Simulation summary

Formula & Case & Method & Remark & Defect level (+1/0) measured from the valence band edge of monoclinic HfO2 [eV] & Defect level (0/-1) measured from the valence band edge of monoclinic HfO2 [eV] \\
\hline
H atom in an interstitial position near the boundary between monoclinic HfO2(001) and amorphous SiO2 & distance to interface 2 = 0.5 Å, in a-SiO2, CN(O) = 1 at q = +1, CN(Hf) = 2 at q = -1 & TASK & one site in one model; a metastable level in HSE06; the H stays a proton, with its electrons on the stack's own atoms; the same calculation in HSE06 missed its lab check & 4.78 & 2.71 \\